1. monoclinic Ba2CeCo2O6 (C2/m): DFT-HSE06 calculated minimum vertical gap between the valence and conduction bands 2.80 eV
2. K4SnO3 (Pbca): r²SCAN + SOC r2SCAN+SOC band gap 2.57 eV
3. PdInBi3 (C2/m): r²SCAN+rVV10 bandwidth of hyperbolic dispersion 0.00 eV, avg. Im ε_inter for λ from 800 to 2500 nm 61
4. cubic Hf3Si (Pm-3n): DFT-r2SCAN shear modulus G 58.5 GPa, Young's modulus 151 GPa, transverse contraction ratio 0.29, density 12.1 g/cc, bulk modulus B 123 GPa, universal elastic anisotropy (A_U) 0.70